DFT results

| formula | space group | system | method | remark | result |
|---|---|---|---|---|---|
| reaction CHOH* → CH* + OH* on Al-terminated γ-TiAl(110) | - | - | r2SCAN+rVV10//rev-vdW-DF2 | the same calculation in rev-vdW-DF2 missed its lab check; the slab's lower magnetic state isn't used | energy barrier for the surface reaction from the adsorbed initial state 0.03 eV |
| IGZO | P2/m | gallium monovacancy, Ga and Zn ordered in rows, charge -2, spin 1/2, about Cs symmetry, nucleus: In with 6 O at 2.09 to 2.25 Å, 4.81 Å from the atom with the most spin, mean of 2 alike | DD-PBE0 on HSE06 geometries | this charge is never the stable one; a lower, rearranged state exists; the state is in doubt; the isotropic part lacks core polarization | A_iso(¹¹⁵In) -9.29 MHz; axial component of the ¹¹⁵In hyperfine tensor, (A∥ − a_iso)/2 0.34 MHz |
| the gas-phase reaction MoF4(OH) → MoF4 + OH | - | - | ωB97M-V//PBE0-D3(BJ) | not checked against measurements | bond dissociation enthalpy (BDE) at 298 K 323.9 kJ/mol; ΔrG (298 K, 1 bar) 276 kJ/mol; ΔrG (500 K, 1 bar) 245 kJ/mol; ΔrG (700 K, 1 bar) 214 kJ/mol |
| F-terminated bixbyite In2O3(111) (3.4 F nm⁻²) | - | reaction In* + 3 F* + 2 SiI4(g) → In vacancy + InFI2(g) + 2 SiFI3(g) at a top In atom (originally bonded to 3 O and 3 F), 1.78 nm² cell | HSE06-D3(BJ)//r2SCAN+rVV10 | r2SCAN+rVV10 missed its lab check on which materials etch | overall ΔE per removed atom 3.19 eV |
| scission of surface-bound Al(C2H5)3Cl into surface-bound Al(C2H5)2Cl and C2H5 on the Al/Co termination of CoAl(110) | - | - | r2SCAN+rVV10//rev-vdW-DF2 | the same calculation in rev-vdW-DF2 missed its lab check; close to its periodic image, so may depend on the cell's size; the barrier may be too low, as DFT didn't follow the whole path; the slab's lower magnetic state isn't used | energy barrier for the surface reaction from the adsorbed initial state 0.10 eV |
| aqueous-phase Si–C bond cleavage by H2O in a SiF3-CH3 cluster model of low-k organosilicate glass | - | 3 further explicit waters, in pure water, associative path | PBE0-D3(BJ)/SMD//B3LYP-D4 | this method missed its lab check | free energy of activation ΔG_act (25 °C, max. rise from reactants or any prior minimum) 147.9 kJ/mol; log10 of the Eyring rate constant per bond (s⁻¹) in pure water at 25 °C -13.1 |
| initially bare Si(100), with buckled dimers (p(2×2)), after adsorbing 1.7 Cl per nm² | - | 1.18 nm² cell | rev-vdW-DF2//r2SCAN+rVV10 | r2SCAN+rVV10 missed its lab check on level shifts | modification-induced vacuum level shift, measured against the potential deep inside the slab 0.26 eV |
| excess Ru atom in non-crystalline HfAl2O5 | - | charge -1, mean over cells' lowest sites | DFT-r2SCAN | a learned potential made the glass | q_Bader(Ru) -0.36 e; N↑ − N↓ 1 Bohr magnetons |
| bare Ru(0001) slab | - | reaction SiMe2(C2H4CF3)(NMe2) → C7H15F3NSi* + H* (by C-H scission; SiMe2(C2H4CF3)(NMe2) = (dimethylamino)dimethyl(3,3,3-trifluoropropyl)silane), 1.01 nm² cell | optB88-vdW//r2SCAN+rVV10 | r2SCAN+rVV10 missed its lab check on barriers; crowded by its periodic images | activation barrier relative to the adsorbed state 0.46 eV; transition-state level, with the zero of energy at the separated reactants -0.89 eV |
| bilayer of WSSe (Se-W-S from the bottom) on WSSe (S-W-Se from the bottom) with its upper layer shifted 5/12 of the cell's long diagonal from AbA AcA stacking | - | sites lettered from the bottom, anions in capitals, AbA BaB is at 1/3 | r2SCAN+rVV10 | not checked against measurements | total energy relative to the AbA BaB configuration 10.64 meV per unit cell; vdW gap d_vdW (atomic plane to atomic plane) 3.362 Å |
| Cu2O(100) with 5.6 bridging OH per nm² (a model of copper's native oxide) | - | reaction [C2H3O2]* + HfCl4 → Cl* + [C2H3O2]HfCl3* at a full inhibitor layer of acetic acid (bound by AcOH + OH* → C2H3O2* + H2O; 5.6 per nm²), less one molecule per cell,, 1.43 nm² cell, gas at 10 Pa | transition-state theory on rev-vdW-DF2//r2SCAN+rVV10 | not checked against measurements; the product can fall back, so it assumes a further step that takes 1 s; with estimated vibrations | lg(r_net / s⁻¹) per site, competing pathways excluded, T = 150 °C -5.3; lg(r_net / s⁻¹) per site, competing pathways excluded, T = 250 °C -4.6; lg(r_net / s⁻¹) per site, competing pathways excluded, T = 350 °C -5.8 |
| SiMeCl3 adsorbed on α-cristobalite SiO2(101) with 2.4 OSiMe3 and 2.4 OH per nm² | - | coverage 0.61 per nm², intact | r2SCAN+rVV10 | not checked against measurements; one of several forms of this termination | Ead (negative values indicate attraction to the surface) -0.42 eV |